## a-TiO₂ with a surface OH coverage of 4.1 per nm², reaction O-H* + MoCl5 → O-MoCl4* + HCl at a full inhibitor layer of 3-hexyne (bound by hexyne + H* → C6H11*; 2.7 per nm²), less one molecule per cell,, supercell area of 1.46 nm²
r²SCAN+rVV10 results
remark: an unconfirmed saddle; its electronic state is in doubt; one patch of a glass that a learned potential made
reacting H-Cl distance at the transition state: 1.49 Å
reacting Mo-O distance at the transition state: 1.87 Å
reacting O-H distance at the transition state: 1.27 Å
reacting Mo-Cl distance at the transition state: 2.76 Å